{"formula": "theta-Al2O3", "sg": "C2/m", "case": "vacancy of Al next to interstitial H, charge +1, spin 3/2, on the Al site with 4 O at a mean 1.77 Å, about Cs symmetry, nucleus: O with 2 Al at 1.91 Å, with the most spin", "xc": "DD-PBE0 on HSE06 geometries", "¹⁷O hyperfine coupling (Axx + Ayy + Azz)/3 [MHz]": -17.3, "A_dip(¹⁷O) (A∥ = A_iso + 2A_dip) [MHz]": -45.0, "¹⁷O quadrupole coupling constant [MHz]": -15.9, "net unpaired spin inside the atomic Voronoi polyhedron [electrons]": 0.931}
{"formula": "hexagonal GeO2", "case": "aluminum incorporated on the germanium sublattice (Al_Ge), charge 0, spin 1/2, about C1 symmetry, nucleus: O with 1 Ge at 1.82 Å and 1 Al at 1.87 Å, with the most spin", "xc": "PBEsol on HSE06 geometries", "remark": "HSE06, which gave the structure, may spread the hole too far", "¹⁷O hyperfine coupling (Axx + Ayy + Azz)/3 [MHz]": -19.0, "A_dip(¹⁷O) (A∥ = A_iso + 2A_dip) [MHz]": -79.9, "¹⁷O quadrupole coupling constant [MHz]": -6.27, "net unpaired spin inside the atomic Voronoi polyhedron [electrons]": 0.543}
{"formula": "o-HfO2", "sg": "Pca21, orthorhombic", "case": "tungsten incorporated on the hafnium sublattice (W_Hf), charge +1, spin 1/2, about C1 symmetry, nucleus: O with 1 W at 2.01 Å and 3 Hf at 2.15 to 2.36 Å, 2.01 Å from the atom with the most spin", "xc": "PBEsol on HSE06 geometries", "remark": "the electron may be partly the host's own", "¹⁷O hyperfine coupling (Axx + Ayy + Azz)/3 [MHz]": 2.00, "A_dip(¹⁷O) (A∥ = A_iso + 2A_dip) [MHz]": -4.03, "¹⁷O quadrupole coupling constant [MHz]": -2.57, "net unpaired spin inside the atomic Voronoi polyhedron [electrons]": 0.029}
{"formula": "baddeleyite (ZrO2)", "case": "magnesium incorporated on the zirconium sublattice complexed with tantalum incorporated on the zirconium sublattice (Mg_Zr–Ta_Zr), charge -2, spin 1/2, about C1 symmetry, nucleus: O with 3 Zr at 2.13 to 2.27 Å and 1 Ta at 2.19 Å, 2.19 Å from the atom with the most spin", "xc": "PBEsol on HSE06 geometries", "¹⁷O hyperfine coupling (Axx + Ayy + Azz)/3 [MHz]": 1.18, "A_dip(¹⁷O) (A∥ = A_iso + 2A_dip) [MHz]": -3.43, "¹⁷O quadrupole coupling constant [MHz]": -1.18, "net unpaired spin inside the atomic Voronoi polyhedron [electrons]": 0.038}